According to DFT (PBE), a boron-on-germanium substitution (BGe) (site 1 of 2) in SnZrGe2Si2N8 (space group No. 6) (on 1 of 6 sublattice sites) (remark: doubtful: the moment doesn't fit the electron count, so bands are partly filled on this k-mesh) has a net μ_spin per cell of 0.893 Bohr magnetons and a maximum spin magnetic moment on a single atom of 0.249 Bohr magnetons.

According to r2SCAN meta-GGA, Sc substituting for Sr in rock-salt SrS (space group Fm-3m) (1 in 16) (remark: doubtful: the moment doesn't fit the electron count, so bands are partly filled on this k-mesh) has a net μ_spin per cell of 0.778 Bohr magnetons and a maximum spin magnetic moment on a single atom of 0.306 Bohr magnetons.

At the B3LYP level, a neutral lithium vacancy defect (VLi) in Ag2LiCl2Br (space group No. 156) (supercell size: 24 atoms) (remark: doubtful) shows a net μ_spin per cell of 1 Bohr magnetons.

According to DFT-LDA, an iodine-on-sulfur substitution (IS) in Al2SeS (space group No. 187) (on 1 of 18 sublattice sites) (remark: doubtful) has a net μ_spin per cell of 0.025 Bohr magnetons and a maximum spin magnetic moment on a single atom of 0.000 Bohr magnetons.